DFT results

With HSE06@PBE, we obtain for monoclinic Sn<sub>2</sub>Ge<sub>2</sub>SSe<sub>3</sub> (space group Pm) (-1.5% biaxial strain in the (001) plane) a calculated min. direct gap of 1.117 eV.
With PBEsol, we obtain for 3R-La<sub>2</sub>Ni<sub>7</sub> (-1% biaxial strain in the (0001) plane) a strain perpendicular to the (0001) plane of 0.877 %.